| formula | symmetry | case | functional | displacement of O from the ideal lattice site [Å] |
|---|---|---|---|---|
| NiSi | Pnma | H_i-O_Ni defect pair (O off-center), MnP structure type, 96 lattice sites, pair separation 2.32 Å, no common host nearest neighbours, H with 2 Ni and 1 Si nearest neighbours, O with 3 Si nearest neighbours | r2SCAN meta-GGA | 1.14 |